First-principles data

| compound | symmetry | system | functional | remark | result |
|---|---|---|---|---|---|
| AuSbPF | P3m1 | - | PBE+D3(BJ) | - | density of states within about 0.2 eV of the Fermi energy 0.310 states/eV per atom |
| WVC2 | Pmm2 | (001) in-plane biaxial strain of -4.5% | SCAN | - | density of states within about 0.2 eV of the Fermi energy 0.592 states/eV per atom; mean carrier speed at the Fermi energy 3.473 10⁵ m/s |
| CuNiCo | I4mm | - | PBE | - | density of states within about 0.2 eV of the Fermi energy 0.903 states/eV per atom; mean carrier speed at the Fermi energy 3.148 10⁵ m/s; spin polarisation near the Fermi level -64.41 %; maximum local spin moment 1.719 Bohr magnetons |
| NbGa3 | I4/mmm | - | PW91 | - | density of states within about 0.2 eV of the Fermi energy 0.163 states/eV per atom; mean carrier speed at the Fermi energy 3.350 10⁵ m/s |
| Sn2CuAg5 | Pmm2 | [100] axis strained uniaxially by -3% | PBE | - | density of states within about 0.2 eV of the Fermi energy 0.286 states/eV per atom |
| Au2AlSn | P-6m2 | -2.25% uniaxial strain along [0001] | PBEsol | - | density of states within about 0.2 eV of the Fermi energy 0.290 states/eV per atom; mean carrier speed at the Fermi energy 10.73 10⁵ m/s |
| B2 NiAl | Pm-3m | - | r2SCAN | - | density of states within about 0.2 eV of the Fermi energy 0.404 states/eV per atom; mean carrier speed at the Fermi energy 7.499 10⁵ m/s |
| LaAgPb5 | P4/mmm | +1.5% biaxial strain in the (001) plane | PBE | - | density of states within about 0.2 eV of the Fermi energy 0.466 states/eV per atom; direction-averaged in-plane stress σip (positive for tension) 0.451 GPa |
| Ta2Nb2Si3Ge | Pm | +1.5% biaxial strain in the (001) plane | PBEsol+SOC | - | density of states within about 0.2 eV of the Fermi energy 0.449 states/eV per atom |
| Pb2FeCoO6 | Fm-3m | - | PBE | - | density of states within about 0.2 eV of the Fermi energy 0.586 states/eV per atom; spin polarisation near the Fermi level -9.51 %; maximum local spin moment 2.590 Bohr magnetons |
| SnTiS2Se2 | Pm | - | PBE+D3(BJ) | - | density of states within about 0.2 eV of the Fermi energy 0.228 states/eV per atom |
| TaTi | R-3m | - | PBEsol | - | density of states within about 0.2 eV of the Fermi energy 1.508 states/eV per atom; mean carrier speed at the Fermi energy 4.151 10⁵ m/s; ΔE relative to P-6m2 -5.16 meV per atom |
| α-Ca | - | [001] axis strained uniaxially by -2% | PBE | - | density of states within about 0.2 eV of the Fermi energy 1.304 states/eV per atom; strain energy per atom 0.354 meV per atom; uniaxial normal stress (compression negative) -0.132 GPa |
| Sn2CGe | P-4m2 | under 4 GPa | r2SCAN | - | density of states within about 0.2 eV of the Fermi energy 0.085 states/eV per atom |
| VFeCa2O6 | P4/mmm | - | PBE | - | density of states within about 0.2 eV of the Fermi energy 0.266 states/eV per atom; spin polarisation near the Fermi level -47.20 %; maximum local spin moment 2.315 Bohr magnetons |
| alpha-ThSi2-type CaSi2 | - | - | LDA | - | density of states within about 0.2 eV of the Fermi energy 0.253 states/eV per atom; ΔE relative to R-3m 0.48 meV per atom |
| rock-salt InSe | Fm-3m | - | PBEsol+D3(BJ) | - | density of states within about 0.2 eV of the Fermi energy 0.456 states/eV per atom; mean carrier speed at the Fermi energy 9.230 10⁵ m/s; ΔE relative to P63/mmc -14.54 meV per atom |
| Hg4CsAs3 | P4/mmm | - | PBE | - | density of states within about 0.2 eV of the Fermi energy 0.366 states/eV per atom |
| CoNiSe2 | P-3m1 | - | PBEsol | - | density of states within about 0.2 eV of the Fermi energy 0.850 states/eV per atom; mean carrier speed at the Fermi energy 3.278 10⁵ m/s |
| GaSb | I-4m2 | [110] axis strained uniaxially by -0.75% | LAK | - | density of states within about 0.2 eV of the Fermi energy 0.391 states/eV per atom; mean carrier speed at the Fermi energy 11.94 10⁵ m/s; strain energy per atom 0.335 meV per atom; uniaxial normal stress (compression negative) -0.607 GPa |
| Heusler SnCuRh2 | - | (001) in-plane biaxial strain of +3.6%, no out-of-plane cell relaxation | WC | - | density of states within about 0.2 eV of the Fermi energy 0.429 states/eV per atom; mean carrier speed at the Fermi energy 4.788 10⁵ m/s |
| tetragonal BaFe2As2 | I4/mmm | +2.4% biaxial strain in the (001) plane | PBEsol | - | density of states within about 0.2 eV of the Fermi energy 0.567 states/eV per atom; strain energy per atom 8.103 meV per atom; direction-averaged in-plane stress σip (positive for tension) 3.062 GPa |
| Hf2S | P63/mmc | - | PBE | - | density of states within about 0.2 eV of the Fermi energy 0.440 states/eV per atom |
| CrHf2N3 | P-3m1 | (0001) in-plane biaxial strain of +1.5% | PBE+rVV10L | - | density of states within about 0.2 eV of the Fermi energy 0.336 states/eV per atom; spin polarisation near the Fermi level -13.79 %; maximum local spin moment 1.878 Bohr magnetons; strain energy per atom 6.588 meV per atom; direction-averaged in-plane stress σip (positive for tension) 6.779 GPa |
| RuPtGeSi | Pm | - | PW91 | doubtful | density of states within about 0.2 eV of the Fermi energy 0.133 states/eV per atom |
| Ni2Pt2GeSi3 | Pm | - | PBE | - | density of states within about 0.2 eV of the Fermi energy 0.315 states/eV per atom |
| fluorite-type Al2Pt | Fm-3m | - | optB88-vdW | - | density of states within about 0.2 eV of the Fermi energy 0.397 states/eV per atom; mean carrier speed at the Fermi energy 9.910 10⁵ m/s |
| ZrHfSe2Te2 | P-3m1 | (0001) in-plane biaxial strain of +1.5% | rSCAN | - | density of states within about 0.2 eV of the Fermi energy 0.205 states/eV per atom |
| Nb2ScKO6 | P4/mmm | - | MS2 | - | density of states within about 0.2 eV of the Fermi energy 0.491 states/eV per atom |
| V3W2C5 | I-4m2 | - | PBEsol | - | density of states within about 0.2 eV of the Fermi energy 0.643 states/eV per atom |
| δ′-Ti2N | - | - | PBEsol | - | density of states within about 0.2 eV of the Fermi energy 0.423 states/eV per atom |
| Cd3N | P6_322 | - | AM05 | - | density of states within about 0.2 eV of the Fermi energy 0.340 states/eV per atom |